First-principles data

Calculations on Ta at the fcc Cu Σ13 (320)[001] symmetric tilt boundary (solute swapped for a Cu atom 2.7 Å from the plane of the boundary, one per 0.69 nm² of boundary area) with r2SCAN (remark: this method missed its lab check) yield an impurity segregation energy with respect to the substitutional position in bulk Cu (negative = attractive) of -0.22 eV.
With HSE06 on r²SCAN geometries, we obtain for a Zn atom (bonded to 4 O; 3.37 Å from the defect) at an O vacancy holding one H (charge -1; as H on metal; the missing O was bonded to 2 In and 2 Zn; nearest metals Zn at 1.8 Å, Zn at 2.0 Å, In at 2.3 Å, In at 2.7 Å and Zn at 3.4 Å) in amorphous In-Zn-O with In:Zn = 1:5 (remark: such values missed their lab check; a learned potential made the glass; it may ionize in a larger cell; metals trap two of the electrons, and in HSE06 such forms are almost never as stable as charge +1) a ⁶⁷Zn quadrupole coupling constant (C_Q) of 14.4 MHz.
With binary-encounter-Bethe (BEB) theory on Hartree-Fock orbitals with an ωB97M-V threshold, we obtain for gaseous Pb(OH)3 (name: trihydroxolead) (remark: this method missed its lab check; too low, as an outer core shell is left out) a peak electron-impact total ionization cross section (TICS) of 8.61 Å².
With r²SCAN + T-matrix and Boltzmann transport, we obtain for a W-on-Zn substitution (WZn) in indium gallium zinc oxide (ZnInGaO$_{4}$) (R3m, #160) (modeled as ordered, q = +4 defects at 1E20/cm³, no phonon scattering by electrons or holes) (remark: this method missed its lab check on dopants that give free carriers; the defect's scattering is probably a little low; the real, disordered material conducts heat much less well) a mode-averaged phonon-defect scattering rate at ν = 0.5 THz of 0.093 ns⁻¹ and a mode-averaged phonon-defect scattering rate at ν = 1 THz of 2.0 ns⁻¹.
Calculations on the intermediate in the aqueous oxidation of the Ge-Si bond of GeH2(SiH3)-SiH3 (a cluster model of SiGe) by H2O2 (1 further explicit water, etchant at 1 mol/L, multistep oxidation; at this point: with the bond whole) with ωB97M-V/SMD//B3LYP-D4 yield a bond order (Wiberg) of the Ge–Si linkage to the departing fragment of 0.95, an IAO partial charge of the central Ge of 0.02 e and an IAO charge q(Si) of the leaving atom of 0.56 e.
Calculations on a Si atom (bonded to 4 O, and to O of the surface) of intact adsorbed Si(OEt)4 on bare monoclinic HfO2(001) (coverage 0.95 per nm²) with r²SCAN+rVV10 (remark: the surface is metastable, as it has a lower form; partly dissociated, with a bond stretched by over 18%; at best metastable, as a reacted form is lower) yield a shortest Si–O bond of 1.63 Å, a longest Si–O bond length of 1.95 Å, a distance from adsorbate Si to the bonded surface O atom of 1.65 Å and a Δz above the uppermost heavy atom of the adsorbate-free surface of 1.1 Å.
Calculations on the step Nb(CH$_{3}$)$_{3}$Cl$_{2}$* + Si* → Nb(CH$_{3}$)$_{3}$Cl* + SiCl* on Si-terminated NbSi$_{2}$(10-12) at a pre-existing Si coverage of 13.7 per nm² (1.53 nm² surface supercell) with optB88-vdW//rev-vdW-DF2 (remark: the same calculation in rev-vdW-DF2 missed its lab check on clean surfaces' barriers; an adsorbed state may be short-lived; a ligand has nearly left the adsorbed molecule; the surface itself rearranges; the layer has a lower arrangement that the search missed) yield an activation energy relative to the separately adsorbed reactants of 0.97 eV.
With HSE06, we obtain for Bi on Ga's site in GaAl3P4 (P-43m) (an ordered alloy) a highest stable charge state of 2 e and a lowest stable defect charge state of 0.00 e.
With r2SCAN, we obtain for the Al-Y pair (AlZr–YHf) in HZO (HfZrO$_{4}$) (Pc, #7) (polar orthorhombic phase, alternating Hf/Zr (001) layers, charge state -2) (remark: such values missed their lab check) an O 1s BE(defective) − BE(pristine), initial state only, single atom, higher-valued of 2 kinds of site at 3.0 Å from the defect centre of -0.43 eV, an initial-state ΔE$_{B}$(O 1s), defective minus perfect crystal, for a single atom 3.1 Å from the defect centre (lower signed value of 2 site types there) of -0.83 eV, an O 1s BE(defective) − BE(pristine), initial state only, single atom, higher-valued of 2 kinds of site at 3.1 Å from the defect centre of -0.39 eV, an initial-state shift in O 1s core-electron binding energy (ΔCEBE) from its perfect-crystal value, for a single atom 3.4 Å from the defect center of -0.50 eV, an initial-state shift in O 1s core-electron binding energy (ΔCEBE) from its perfect-crystal value, for a single atom 3.8 Å from the defect center of -0.33 eV and an initial-state shift in O 1s core-electron binding energy (ΔCEBE) from its perfect-crystal value, for a single atom 3.9 Å from the defect center of -0.39 eV.
Calculations on the gas-phase dissociation Hf(OMe)3(OSiMe3) → Hf(OMe)2(OSiMe3) + OCH3 with ωB97M-V//ωB97X-D3(BJ) (remark: not checked against measurements) yield a bond dissociation energy (BDE) at 0 K of 5.14 eV.
With DD-PBE0 on HSE06 geometries, we obtain for B on Si's site next to C on N's site in Si2N2O (Cmc21) (charge -1, spin 1/2, about C1 symmetry, nucleus: C with 1 B at 1.63 Å and 2 Si at 1.81 Å, part of the defect and with the most spin) an isotropic ¹³C hyperfine coupling constant of 67.0 MHz, a dipolar ¹³C hyperfine coupling constant T (A∥ = a$_{iso}$ + 2T) of 67.4 MHz and a net spin within the atom's Voronoi cell of 0.801 electrons.
With RPBE on r²SCAN geometries, we obtain for dissolved Fe in RhAl (Pm-3m) (rich limits set by the pure elements or spontaneous vacancies, ignoring other compounds) (remark: the same calculation in r2SCAN missed its lab check; this route is in doubt) a Q (V_Rh mechanism, equilibrium, Rh-rich, from the most stable site) of 6.34 eV and an equilibrium E$_{a}$ for Rh-vacancy-assisted diffusion from the ground-state site, Al-rich of 3.50 eV.
With rev-vdW-DF2, we obtain for an ordered monolayer of the phosphonic acid C11H23O3P (R-PO(OH)2 → RPO3H* + ½ H2, R = undec-10-enyl) on pristine Ag(111) (surface density 4.63 molecules per nm², 1 in each cell) (remark: this kind of calculation missed its lab check) a monolayer thickness d between the uppermost atoms of the uncoated substrate and of the molecules, neglecting H of 14.4 Å.
With r²SCAN+rVV10, we obtain for a single Ni adatom at an A step (with a square microfacet) of Re(0001) a first-neighbour Re distance at the step foot of 2.45 Å, an adatom Bader charge at the step's foot of -0.16 e and an unsigned Hirshfeld atomic spin moment at the foot of the step of 0.00 μ_B.
Calculations on the band of the Si-N stretch of NH bonded to Hf and Si (one mode per cell) at the reacting site after the step N-H* + Hf(NEtMe)4 → N-Hf(NEtMe)3* + HNEtMe on α-cristobalite SiO2(101) with 4.9 NH2 per nm² (1.6 nm² cell) with r²SCAN+rVV10 (remark: such values missed their lab check in r2SCAN+rVV10; one of several forms of this termination; the product may have lower forms) yield a ν̃_harm of 938 1/cm.
Calculations on an N dangling bond (backed by two Si) with added F near the interface of Si3N4 on Si(001) (4.4 Å into the amorphous Si3N4 from interface 1) with HISS (remark: one site in one model; the site was built around H, so may be tight; a lower structure may be missing; not checked against measurements) yield a detachment energy of fluorine as a free atom, with the charge state staying at 0 of 2.23 eV, a F binding energy with respect to the isolated atom, Fermi energy at the valence-band edge of Si (positive if binding is favourable) of 2.23 eV, an E$_{b}$ vs. free F atom (E$_{F}$ at Si midgap, positive if bound) of 1.63 eV and a binding energy E$_{b}$ with respect to a free F atom (E$_{F}$ at the Si CBM, E$_{b}$ > 0 if bound) of 0.92 eV.